AsB$_{2}$Sb (space group R3m, No. 160), under uniaxial strain of +3% in the [1$\bar{1}$00] direction
functional: DFT-HSE06
theoretical minimum direct energy gap: 1.679 eV

Al$_{3}$Co$_{2}$Cu$_{2}$Ru (space group I4mm, No. 107)
functional: optB86b-vdW
density of states N(E) averaged over approximately E$_{F}$ ± 0.4 eV: 0.822 states/eV per atom
near-E$_{F}$ spin polarization: -16.76 %
maximum site-projected spin moment: 0.656 μ_B

AlPd$_{2}$V (space group Fm$\bar{3}$m, No. 225), with the lattice vectors of VNi$_{2}$Al
functional: DFT-HSE06
theoretical band gap: 0.00 eV

Cd$_{2}$HgSeTe$_{2}$ (space group Cm, No. 8)
functional: MACE-MPA-0 (machine-learned potential)
ΔE$_{f}$: -0.42 eV/atom

MoNbPtTi (space group F$\bar{4}$3m, No. 216)
functional: DFT-HSE06
ΔE$_{f}$: -0.50 eV/atom

Ba$_{3}$InN$_{3}$ (space group P6$_{3}$/m, No. 176)
functional: DFT-PBEsol
remark: without LO-TO splitting
highest optical phonon frequency at Γ: 512 1/cm

Ge$_{3}$Mg$_{4}$Mn$_{4}$Si (space group I4mm, No. 107)
functional: SevenNet-0 (machine-learned potential)
ΔE$_{f}$: -0.15 eV/atom

NiAs-type AlAs (space group P63/mmc), +2% uniaxial strain along [0001]
functional: DFT (LDA)
theoretical band gap: 0.00 eV
expt.: unstrained AlAs (F-43m): band gap = 2.2 eV (298 K)